* Mg4Zn3 (space group R-3), Cu substituting for Mg (Cu_{Mg}) (next to 8 Mg and 6 Zn), 1 in 16: EV93 electronic density of states near the Fermi level (within about 0.4 eV) 0.292 states/eV per atom
* MgCo2P2 (space group I4/mmm), Sr substituting for Mg (Sr_{Mg}), 1 in 5: HSE06 electronic density of states near the Fermi level (within about 0.4 eV) 0.274 states/eV per atom, degree of spin polarisation around EF 17.56 %, total magnetic moment per cell 6.822 Bohr magnetons, largest on-site spin moment 0.833 Bohr magnetons
* IrCo2Ni (space group P4/mmm), Al substituting for Co (Al_{Co}), 1 in 16: PBEsol electronic density of states near the Fermi level (within about 0.4 eV) 1.290 states/eV per atom, degree of spin polarisation around EF -18.84 %, total magnetic moment per cell 31.7 Bohr magnetons, largest on-site spin moment 1.659 Bohr magnetons
* ZrVMoGa4 (space group I-4m2): r²SCAN-L electronic density of states near the Fermi level (within about 0.4 eV) 0.531 states/eV per atom, ΔE_mix vs. I4/mmm ZrV2Ga4 and I4/mmm ZrMo2Ga4 -11.70 meV atom⁻¹
* VMo3Ge5Si3 (space group Pm), Sb substituting for Ge (Sb_{Ge}) (site 1 of 5), 1 in 10: rev-vdW-DF2 electronic density of states near the Fermi level (within about 0.4 eV) 0.211 states/eV per atom
* TaPd6Bi (space group P4/mmm), neutral Ta vacancy, 32-atom cell: r²SCAN+SOC electronic density of states near the Fermi level (within about 0.4 eV) 0.418 states/eV per atom
* SrNiSn2 (space group P21/m): AM05 electronic density of states near the Fermi level (within about 0.4 eV) 0.504 states/eV per atom
* Ga5NAs4 (space group Imm2), neutral Ga monovacancy (V_{Ga}) (next to 1 N), 30-atom cell: HSE12s electronic density of states near the Fermi level (within about 0.4 eV) 0.212 states/eV per atom
* Ir3PtB8 (space group Fmm2): r2SCAN electronic density of states near the Fermi level (within about 0.4 eV) 0.284 states/eV per atom, ΔE_mix vs. Pmmn IrB2 and Pmmn PtB2 8.521 meV atom⁻¹
* Mg2Fe3P (space group R-3m): mBEEF (remark: not the ground state) electronic density of states near the Fermi level (within about 0.4 eV) 0.643 states/eV per atom, degree of spin polarisation around EF -39.22 %, largest on-site spin moment 2.162 Bohr magnetons
* Ru2CoNi3Al6 (space group P3m1): vdW-DF2 electronic density of states near the Fermi level (within about 0.4 eV) 0.487 states/eV per atom
* Ni3AuC (space group Pm-3m), N substituting for C, 1 in 7: r²SCAN+rVV10 electronic density of states near the Fermi level (within about 0.4 eV) 0.833 states/eV per atom, degree of spin polarisation around EF -21.66 %, total magnetic moment per cell 6.591 Bohr magnetons, largest on-site spin moment 0.325 Bohr magnetons
* LiBa3Ta2O9 (space group P-3m1): HSE06 electronic density of states near the Fermi level (within about 0.4 eV) 0.507 states/eV per atom
* ordered SrPd2P0.5Sb1.5 (space group P-4m2), S substituting for P (S_{P}), 1 in 4: HSEsol electronic density of states near the Fermi level (within about 0.4 eV) 0.376 states/eV per atom
* Ba3Hf2VO9 (space group P-3m1), neutral Hf monovacancy (v_{Hf}), 30-atom cell: r2SCAN (remark: doubtful) electronic density of states near the Fermi level (within about 0.4 eV) 0.270 states/eV per atom, total magnetic moment per cell 1.93 Bohr magnetons, largest on-site spin moment 0.578 Bohr magnetons
* Y2Pd3AgAl4 (space group C222), Pt substituting for Pd (Pt_{Pd}) (4-fold site), 1 in 9: r2SCAN electronic density of states near the Fermi level (within about 0.4 eV) 0.567 states/eV per atom